{"formula": "monoclinic Li2BrI(010) surface", "sg": "No. 8", "case": "10.8 Å slab", "xc": "HISS", "computed lowest direct bandgap [eV]": 5.874}
{"formula": "Cu3Au-type PtCu3", "xc": "SG4", "density of states within about 0.4 eV of the Fermi energy [states/eV per atom]": 0.506}
{"formula": "Cd2OSe", "sg": "I-42d", "xc": "r2SCAN+D3(BJ)", "computed max. energy gap near EF [eV]": 0.295, "computed E_LUMO − E_HOMO [eV]": 0.295}
{"formula": "CaAg2S2", "sg": "P-3m1", "case": "(11-20) surface, 10.3 Å film", "xc": "LDA", "ionization potential [eV]": 5.07}
{"formula": "Sc5AsSe4", "sg": "Immm", "case": "(100) surface, 5.7 Å film", "xc": "HSE06", "computed band gap [eV]": 0.00}
{"formula": "rhombohedral KLa2TaO6", "sg": "No. 146", "case": "substitutional molybdenum impurity at the tantalum site (Mo(Ta)), on 1 of 4 sublattice sites", "xc": "r2SCAN+D3(BJ)-ATM", "substitution energy [eV]": 4.15}
{"formula": "In5GaS8", "sg": "I-4", "xc": "HSE06", "density of states within about 0.4 eV of the Fermi energy [states/eV per atom]": 0.217}
{"formula": "rhombohedral Cs4SSe", "sg": "No. 166", "xc": "PBEsol", "remark": "doubtful: it relaxed to a cell whose proportions differ from the given one's by over 8%", "bulk modulus [GPa]": 15}
{"formula": "monoclinic KCr5Se8", "sg": "No. 12", "case": "neutral chromium-site vacancy (V(Cr)) (site 3 of 3), cell size N_atoms = 28", "xc": "HSE06", "remark": "doubtful", "computed max. energy gap near EF [eV]": 0.235, "computed E_LUMO − E_HOMO [eV]": 0.019, "net spin magnetic moment per cell [μ_B]": 24}
{"formula": "fergusonite LuNbO4", "sg": "No. 15", "xc": "PBEsol", "remark": "doubtful", "me* [m_0]": 1.52}
{"formula": "orthorhombic NiAg11Sn4", "sg": "No. 25", "case": "substitutional indium impurity at the tin site (In(Sn)) (site 1 of 4), on 1 of 8 sublattice sites", "xc": "SOGGA", "remark": "doubtful: it includes the strain energy of another functional's geometry", "substitution energy [eV]": 0.00}
{"formula": "monoclinic Mg2Cd4S5Se", "sg": "No. 8", "case": "substitutional manganese impurity at the cadmium site (Mn(Cd)) (site 2 of 4), on 1 of 12 sublattice sites", "xc": "BEEF-vdW", "remark": "doubtful: it includes the strain energy of another functional's geometry", "substitution energy [eV]": -0.04}
{"formula": "orthorhombic CaLaGaSi", "sg": "No. 38", "case": "substitutional tin impurity at the silicon site (Sn(Si)), on 1 of 7 sublattice sites", "xc": "r2SCAN", "density of states within about 0.4 eV of the Fermi energy [states/eV per atom]": 0.460}
{"formula": "monoclinic Bi5Sb7(010) surface", "sg": "No. 8", "case": "19.9 Å slab", "xc": "r2SCAN+SOC", "remark": "doubtful: it includes the strain energy of another functional's geometry", "surface energy [J m⁻²]": 0.47}
{"formula": "open-framework Si (Si24)", "sg": "Cmcm", "case": "Rh substituting for Si (site 3 of 3), 1 in 36", "xc": "MACE-MPA-0 (machine-learned potential)", "substitution energy [eV]": -0.01}
{"formula": "MgRh2Pt", "sg": "P4/mmm", "case": "Pb substituting for Mg, 1 in 8", "xc": "MACE-MPA-0 (machine-learned potential)", "substitution energy [eV]": 1.51}